## ordered Hf0.5Zr0.5O2 (P21/c)
PBEsol results
heat of formation: -3.6 eV atom⁻¹

## NbReS4, sheet
PBE results
heat of formation: -0.9 eV atom⁻¹

## tungsten trisulphide (WS3) (P6/mmm)
r²SCAN+rVV10 results
remark: doubtful: it includes the strain energy of another functional's geometry
heat of formation: -0.1 eV atom⁻¹

## RuFe (Cmmm)
LDA results
remark: doubtful: it includes the strain energy of another functional's geometry
heat of formation: 0.4 eV atom⁻¹